DFT results

An antimony atom occupying a germanium lattice site in Nb$_5$BGe$_3$ (P6$_3$/mcm) (8.33% Sb substitution) was studied in r2SCAN-L, where its density of electronic states g(E) within roughly 0.4 eV on either side of the Fermi level equals 0.520 states/eV per atom.
Within HSE06, a neutral nitrogen interstitial in PtAu$_{15}$ (P-6m2) (32-atom supercell) is found to have a density of electronic states g(E) within roughly 0.4 eV on either side of the Fermi level of 0.292 states/eV per atom.
Within r2SCAN+SOC, a neutral N interstitial in La2Au4Ga3Si (P-4m2) (30-atom cell) is found to have a density of electronic states g(E) within roughly 0.4 eV on either side of the Fermi level of 0.419 states/eV per atom.
A neutral silicon antisite on the ruthenium site (site 3 of 3) in Ti$_4$Ru$_5$Si (P4/mmm) (40-atom supercell) was studied in BEEF-vdW, where its density of electronic states g(E) within roughly 0.4 eV on either side of the Fermi level equals 0.412 states/eV per atom.
Nb$_3$V$_3$CoRh (R3) was studied in HISS, where its density of electronic states g(E) within roughly 0.4 eV on either side of the Fermi level equals 0.443 states/eV per atom, its Voigt–Reuss–Hill shear modulus equals 102.1 GPa, its VRH Young's modulus equals 266.3 GPa, its maximum zone-centre phonon frequency ω$_{max}$ of the modelled cell equals 324.6 cm⁻¹, its ν$_H$ equals 0.304 and its speed of sound (longitudinal, polycrystalline) equals 6.545 km/s.
A molybdenum atom occupying a tantalum lattice site in TaNbCo$_3$Cu (Amm2) (1 in every 6 substituted) was studied in HSE06 (remark: doubtful: the cells may differ in a second way, such as a distortion that only some of them made, so their differences needn't come from the stated change), where its density of electronic states g(E) within roughly 0.4 eV on either side of the Fermi level equals 0.596 states/eV per atom.
Hf$_3$Zr$_9$Mo$_3$C$_{13}$F$_2$ (P1) (distant pair) was studied in r2SCAN+SOC, where its density of electronic states g(E) within roughly 0.4 eV on either side of the Fermi level equals 0.250 states/eV per atom.
Within r2SCAN+SOC, Zr$_8$NbMoGa$_6$ (I-42m) is found to have a density of electronic states g(E) within roughly 0.4 eV on either side of the Fermi level of 0.888 states/eV per atom and a ΔE$_{mix}$ vs. I4/mcm Zr$_4$NbGa$_3$ and I4/mcm Zr$_4$MoGa$_3$ of -3.355 meV atom⁻¹.
Within AM05, Co substituting for Fe in RuFeSi (Cmcm) (25% Co) is found to have a density of electronic states g(E) within roughly 0.4 eV on either side of the Fermi level of 0.928 states/eV per atom, a spin polarization P close to the Fermi level of -22.49 %, a net spin magnetisation per cell of 7.492 μ_B and a highest spin magnetic moment among all atomic sites of 1.918 μ_B.
Within r2SCAN+SOC, an indium atom occupying a nickel lattice site in NiB (Cmcm) (1 in every 12 substituted) is found to have a density of electronic states g(E) within roughly 0.4 eV on either side of the Fermi level of 0.377 states/eV per atom.
Within PBEsol, a neutral nitrogen vacancy in Zr$_6$NO (P-31c) (32-atom supercell) is found to have a density of electronic states g(E) within roughly 0.4 eV on either side of the Fermi level of 0.721 states/eV per atom.
SrAgZn$_2$In (C2) was studied in HSE06, where its density of electronic states g(E) within roughly 0.4 eV on either side of the Fermi level equals 0.442 states/eV per atom.
Within BEEF-vdW, NbMoCo$_4$ (P-6m2) (remark: doubtful: the cells may be in different spin or electronic states, so their differences needn't come from the stated change) is found to have a density of electronic states g(E) within roughly 0.4 eV on either side of the Fermi level of 1.581 states/eV per atom.
Within PBEsol, Si substituting for P (site 3 of 3) in Ga6Al2N5P3 (Cm) (1 in 6) is found to have a density of electronic states g(E) within roughly 0.4 eV on either side of the Fermi level of 0.073 states/eV per atom.
Ca$_3$Pd$_4$Bi$_2$ (C2/m) was studied in HISS, where its density of electronic states g(E) within roughly 0.4 eV on either side of the Fermi level equals 0.219 states/eV per atom.
NbW$_3$S$_6$Se$_2$ (Imm2) was studied in HSEsol (remark: doubtful), where its density of electronic states g(E) within roughly 0.4 eV on either side of the Fermi level equals 0.196 states/eV per atom.
A neutral platinum antisite on the palladium site (site 3 of 7) in PtPd$_{14}$Cu (Amm2) (48-atom supercell) was studied in r2SCAN+rVV10, where its density of electronic states g(E) within roughly 0.4 eV on either side of the Fermi level equals 1.554 states/eV per atom.
A neutral magnesium antisite on the palladium site (site 1 of 4) in MgPd$_9$Cu$_2$ (P4/mmm) (48-atom supercell) was studied in r2SCAN, where its density of electronic states g(E) within roughly 0.4 eV on either side of the Fermi level equals 0.800 states/eV per atom.
A gallium atom occupying a boron lattice site in YRh$_2$NiB (P2/m) (1 in every 6 substituted) was studied in r2SCAN, where its density of electronic states g(E) within roughly 0.4 eV on either side of the Fermi level equals 0.163 states/eV per atom.
An indium atom occupying an aluminum lattice site (site 1 of 2) in PuAl$_3$ (R-3m) (11.1% In substitution) was studied in PBEsol (remark: not the ground state), where its density of electronic states g(E) within roughly 0.4 eV on either side of the Fermi level equals 1.708 states/eV per atom, its spin polarization P close to the Fermi level equals 73.05 %, its net spin magnetisation per cell equals 16.38 μ_B and its highest spin magnetic moment among all atomic sites equals 4.876 μ_B.
Sr$_2$In (I4/mmm) was studied in PBEsol, where its density of electronic states g(E) within roughly 0.4 eV on either side of the Fermi level equals 0.755 states/eV per atom.
A silver atom occupying a rhodium lattice site in MnRhPt$_6$ (I4/mmm) (1 in every 4 substituted) was studied in OFR2, where its density of electronic states g(E) within roughly 0.4 eV on either side of the Fermi level equals 1.072 states/eV per atom and its highest spin magnetic moment among all atomic sites equals 3.962 μ_B.
Within rVV10, Mo substituting for W (site 1 of 3) in NbW3Se6Te2 (Pm) (1 in 6) is found to have a density of electronic states g(E) within roughly 0.4 eV on either side of the Fermi level of 0.341 states/eV per atom.
Within OFR2, TiAg$_4$Al (Cmmm) is found to have a density of electronic states g(E) within roughly 0.4 eV on either side of the Fermi level of 0.454 states/eV per atom.
Si4C (Imm2) was studied in HSE06, where its density of electronic states g(E) within roughly 0.4 eV on either side of the Fermi level equals 0.032 states/eV per atom.
Within r2SCAN+SOC, a lead atom occupying a titanium lattice site in B11 TiAg (P4/nmm) (1 in every 16 substituted) is found to have a density of electronic states g(E) within roughly 0.4 eV on either side of the Fermi level of 0.540 states/eV per atom.
Within r2SCAN-L, ZrFeNi$_3$Pd (R3m) is found to have a density of electronic states g(E) within roughly 0.4 eV on either side of the Fermi level of 0.884 states/eV per atom, a spin polarization P close to the Fermi level of -51.19 % and a highest spin magnetic moment among all atomic sites of 2.919 μ_B.
ordered Zr$_{0.375}$Ti$_{0.625}$N (R-3m) was studied in HSE06, where its density of electronic states g(E) within roughly 0.4 eV on either side of the Fermi level equals 0.313 states/eV per atom.
A neutral magnesium antisite on the platinum site (next to 5 Mg and 4 Zr) in Mg$_3$ZrPt$_2$ (Pmc2$_1$) (24-atom supercell) was studied in v2-sregTM, where its density of electronic states g(E) within roughly 0.4 eV on either side of the Fermi level equals 0.529 states/eV per atom.
Within optB86b-vdW, CaNi$_2$SiAs (I4mm) is found to have a density of electronic states g(E) within roughly 0.4 eV on either side of the Fermi level of 0.617 states/eV per atom.
Within PBEsol, an antimony atom occupying an arsenic lattice site (4-fold site) in ordered CaNi$_2$P$_{0.5}$As$_{1.5}$ (C222) (1 in every 9 substituted) is found to have a density of electronic states g(E) within roughly 0.4 eV on either side of the Fermi level of 0.571 states/eV per atom.
Within TM, Sr$_2$MgAg (P4/mmm) is found to have a density of electronic states g(E) within roughly 0.4 eV on either side of the Fermi level of 0.839 states/eV per atom.